HSE06 + one-dimensional multiphonon theory predicts that Pt on Si's site next to Sn on Si's site in diamond cubic Si (space group Fd-3m) (net spin 0 μB at charge +2 and 1 μB at charge +1) (remark: such values missed their lab check badly, and real capture can be far faster) has a direct multiphonon capture cross-section at 300 K (hole capture at charge +1) of 1.6e-16 cm², a direct multiphonon capture cross-section at 150 K (hole capture at charge +1) of 5.5e-17 cm², a direct multiphonon capture cross-section at 450 K (hole capture at charge +1) of 2.3e-16 cm², a direct multiphonon capture coefficient at 300 K (hole capture at charge +1) of 2.5e-09 cm³/s and an activation energy of the capture cross-section near 300 K (hole capture at charge +1) of 0.03 eV.